Task: estimate the r²SCAN result for LiNdTiO4 (space group P4/nmm).
Answer: electric field gradient V_zz at Li 0.191 ×10²¹ V/m², asymmetry parameter of the electric field gradient at Li 0.00, abs(C_Q) for Li 0.185 MHz, highest-frequency Li NQR line 0.092 MHz, electric field gradient V_zz at Ti 3.04 ×10²¹ V/m² and asymmetry parameter of the electric field gradient at Ti 0.00

Task: estimate the r²SCAN result for monoclinic Cs2TiH4F10 (space group P2_1/c).
Answer: electric field gradient V_zz at Cs 2.46 ×10²¹ V/m², asymmetry parameter of the electric field gradient at Cs 0.58, abs(C_Q) for Cs 0.204 MHz, highest-frequency Cs NQR line 0.042 MHz, electric field gradient V_zz at Ti -2.81 ×10²¹ V/m² and asymmetry parameter of the electric field gradient at Ti 0.30

Task: estimate the r²SCAN result for hexagonal Sc4CuC2S (space group P-6m2).
Answer: electric field gradient V_zz at Cu 7.25 ×10²¹ V/m², asymmetry parameter of the electric field gradient at Cu 0.00, abs(C_Q) for Cu 38.6 MHz, highest-frequency Cu NQR line 19.3 MHz, electric field gradient V_zz at C 0.52 ×10²¹ V/m² and asymmetry parameter of the electric field gradient at C 0.00

Q: What does r²SCAN give for rhombohedral Ba2AlRuO6 (space group R-3m)?
A: The electric field gradient V_zz at Ru is 0.061 ×10²¹ V/m², the asymmetry parameter of the electric field gradient at Ru is 0.00, the abs(C_Q) for Ru is 0.674 MHz and the highest-frequency Ru NQR line is 0.202 MHz.

Q: What does r2SCAN+rVV10 give for Nb2WS6 (space group C2/m)?
A: The electric field gradient V_zz at W is -21.0 ×10²¹ V/m², the asymmetry parameter of the electric field gradient at W is 0.43, the electric field gradient V_zz at Nb is -6.14 ×10²¹ V/m², the asymmetry parameter of the electric field gradient at Nb is 0.21, the abs(C_Q) for Nb is 47.5 MHz and the highest-frequency Nb NQR line is 7.89 MHz.

Q: What does r2SCAN+rVV10 give for orthorhombic Sc4SBr6 (space group Pbam)?
A: The electric field gradient V_zz at S is 0.76 ×10²¹ V/m², the asymmetry parameter of the electric field gradient at S is 0.40, the abs(C_Q) for S is 1.28 MHz and the highest-frequency S NQR line is 0.657 MHz.

Q: What does r²SCAN give for Zr2FeCu (space group P4/mmm)?
A: The electric field gradient V_zz at Zr is 1.11 ×10²¹ V/m², the asymmetry parameter of the electric field gradient at Zr is 0.00, the abs(C_Q) for Zr is 4.72 MHz, the highest-frequency Zr NQR line is 1.42 MHz, the electric field gradient V_zz at Fe is 0.86 ×10²¹ V/m² and the asymmetry parameter of the electric field gradient at Fe is 0.00.

Task: estimate the r2SCAN+rVV10 result for Sr3AsBrCl2 (space group P4/mmm).
Answer: electric field gradient V_zz at As -1.56 ×10²¹ V/m², asymmetry parameter of the electric field gradient at As 0.00, abs(C_Q) for As 11.7 MHz, highest-frequency As NQR line 5.87 MHz, electric field gradient V_zz at Br -7.71 ×10²¹ V/m² and asymmetry parameter of the electric field gradient at Br 0.00